* zinc-blende InP (space group F-43m), C on P's site next to P on In's site, charge +1, C3v symmetry, local vibrational mode: the 4th highest of 8 found about its light atoms, mostly of atoms other than the defect's P and C, in a phonon gap: r²SCAN (remark: further local modes may be missing) fraction of the mode's kinetic energy on one P atom 2.33 Å from the defect P (largest among 3 such atoms) 0.27, 2nd largest fractional contribution to the kinetic energy of the mode among the 3 phosphorus atoms 2.33 Å from the defect's phosphorus atom 0.23, mode kinetic energy fraction on the 3rd largest contributor of the 3 P neighbours 2.33 Å from the defect's P 0.19